Computed values

Sn substituting for Ti in Ti4O5 (I4/m) (1 in 16) was studied in r²SCAN, where its a-axis length equals 6.768 Å, its lattice parameter c equals 4.109 Å, its mean distance between the dopant and its 6 nearest neighbours equals 2.437 Å and its volume change per atom equals 4.395 %.

A Ti-on-Zr substitution in Zr3Mo3N4 (R32, rhombohedral) (1 out of 12) was studied in r²SCAN, where its a-axis length equals 5.281 Å, its lattice parameter c equals 15.64 Å, its mean distance between the dopant and its 4 nearest neighbours equals 2.187 Å and its volume change per atom equals -0.921 %.

Li substituting for Zr in reidite (ZrSiO4) (I41/a) (1 in 8) was studied in r²SCAN, where its a-axis length equals 4.735 Å, its lattice parameter c equals 10.62 Å, its mean distance between the dopant and its 8 nearest neighbours equals 2.288 Å and its volume change per atom equals 0.666 %.

A Cd-on-Ta substitution in TaAs (I41md, tetragonal) (doped with 10% cadmium) was studied in r²SCAN, where its a-axis length equals 3.470 Å, its lattice parameter c equals 11.81 Å, its mean distance between the dopant and its 6 nearest neighbours equals 2.720 Å and its volume change per atom equals 2.444 %.

CdHg4Zn3S8 (P3m1, trigonal) was studied in r²SCAN, where its a-axis length equals 4.019 Å and its lattice parameter c equals 26.79 Å.

Within r²SCAN, Pb8SSe7 (Pmmm, orthorhombic) is found to have an a-axis length of 4.347 Å, a unit cell dimension b of 8.695 Å and a lattice parameter c of 12.33 Å.

S substituting for Se in Cd2SeTe (Pmc21) (1 in 8) was studied in r²SCAN, where its a-axis length equals 4.480 Å, its unit cell dimension b equals 7.735 Å, its lattice parameter c equals 7.319 Å, its mean distance between the dopant and its 4 nearest neighbours equals 2.577 Å and its volume change per atom equals -0.769 %.

Within r²SCAN, Ga4Al3N7 (R3m) is found to have an a-axis length of 3.144 Å and a lattice parameter c of 53.95 Å.

A S-on-Br substitution (site 1 of 2) in SbBrCl3 (P1, triclinic) (1 out of 6) was studied in r2SCAN+D3(BJ), where its a-axis length equals 6.784 Å, its unit cell dimension b equals 6.895 Å, its lattice parameter c equals 7.585 Å, its mean nearest-neighbor distance d_NN of the dopant site equals 2.378 Å and its volume change per atom equals -1.256 %.

A Li-on-Sn substitution in SnB2O3F2 (P31m, trigonal) (1 out of 8) was studied in r2SCAN+rVV10, where its a-axis length equals 4.478 Å, its lattice parameter c equals 4.603 Å, its mean distance between the dopant and its 3 nearest neighbours equals 1.950 Å and its volume change per atom equals -2.223 %.

Within r²SCAN, B substituting for C (site 1 of 2) in ZrTi5C6 (C2/m) (1 in 18) is found to have an a-axis length of 5.404 Å, a unit cell dimension b of 9.354 Å, a lattice parameter c of 5.402 Å, a mean distance between the dopant and its 6 nearest neighbours of 2.251 Å and a volume change per atom of 0.653 %.

Within r²SCAN, an Ag-on-Ca substitution in Ca2WO5 (C2, monoclinic) (1 out of 8) is found to have an a-axis length of 10.67 Å, a unit cell dimension b of 4.200 Å, a lattice parameter c of 6.484 Å, a mean distance between the dopant and its 5 nearest neighbours of 2.269 Å and a volume change per atom of -0.227 %.

C substituting for N (next to 1 Hf, 4 Ti and 1 Zr) in HfZrTi3N5 (I4mm) (10% C) was studied in r²SCAN, where its a-axis length equals 3.106 Å, its lattice parameter c equals 22.04 Å, its mean distance between the dopant and its 6 nearest neighbours equals 2.208 Å and its volume change per atom equals 0.622 %.

LaYIrZn (F-43m) was studied in PBEsol, where its a-axis length equals 7.055 Å.

MgLa2N2 (I4/mmm, tetragonal) was studied in r²SCAN, where its a-axis length equals 3.766 Å and its lattice parameter c equals 13.75 Å.

A Zr-on-Nb substitution in HfTaNb (P3m1, trigonal) (1 out of 9) was studied in r²SCAN, where its a-axis length equals 4.759 Å, its lattice parameter c equals 2.978 Å, its mean distance between the dopant and its 14 nearest neighbours equals 3.192 Å and its volume change per atom equals 1.104 %.